derived from HSE06, and from the study of doping limits (r2SCAN+rVV10, against HSE06's band edges) run on Cd₂ZnSe₃ (space group No. 44) finished: doping-limit window width = 2.63 eV
derived from HSE06, and from the study of doping limits (r2SCAN, against HSE06's band edges) run on Li₃Ga₃N₄ (space group No. 121) finished: doping-limit window width = -0.48 eV
derived from HSE06, and from the study of doping limits (r2SCAN, against HSE06's band edges) run on Li2MgGa4Te8 (space group P1) finished: doping-limit window width = 0.56 eV
derived from HSE06, and from the study of doping limits (r2SCAN, against HSE06's band edges) run on B₄C (space group No. 8) finished: doping-limit window width = 2.05 eV
derived from HSE06, and from the study of doping limits (r2SCAN, against HSE06's band edges) run on AgZn₆AlTe₂S₆ (space group No. 8) finished: doping-limit window width = 0.65 eV
derived from HSE06, and from the study of doping limits (r2SCAN, against HSE06's band edges) run on NaMgZnAlTe4 (space group Pc) finished: doping-limit window width = 1.09 eV
derived from HSE06, and from the study of doping limits (r2SCAN+rVV10, against HSE06's band edges) run on Li4ZnGe2Te3S4 (space group C2) finished: doping-limit window width = 0.66 eV
derived from HSE06, and from the study of doping limits (r2SCAN, against HSE06's band edges) run on Cu₂ZnAl₃PS₅ (space group No. 81) finished: doping-limit window width = 0.64 eV
derived from HSE06, and from the study of doping limits (r2SCAN+rVV10, against HSE06's band edges) run on Li₂MgAl₄Te₈ (space group No. 5) finished: doping-limit window width = 0.77 eV
derived from HSE06, and from the study of doping limits (r2SCAN+rVV10, against HSE06's band edges) run on ZnGaON (space group No. 160) finished: doping-limit window width = 1.27 eV
derived from HSE06, and from the study of doping limits (r2SCAN+rVV10, against HSE06's band edges) run on Hg2CdTeSe2 (space group Cmc21) finished: doping-limit window width = 1.11 eV
derived from HSE06, and from the study of doping limits (r2SCAN, against HSE06's band edges) run on MgCdPtO₄ (space group No. 9) finished: doping-limit window width = 0.86 eV
derived from HSE06, and from the study of doping limits (r2SCAN, against HSE06's band edges) run on Sm₄CdZnPd₂O₁₂ (space group No. 2) finished: doping-limit window width = 0.60 eV
derived from HSE06, and from the study of doping limits (r2SCAN+rVV10, against HSE06's band edges) run on CaTbAlTe₄ (space group No. 62) finished: doping-limit window width = 0.87 eV
derived from HSE06, and from the study of doping limits (r2SCAN, against HSE06's band edges) run on AgTaTeO6 (space group P312) finished: doping-limit window width = -0.16 eV
derived from HSE06, and from the study of doping limits (r2SCAN+rVV10, against HSE06's band edges) run on Li₃MgBeAl₇Sb₄Te₈ (space group No. 1) finished: doping-limit window width = 0.20 eV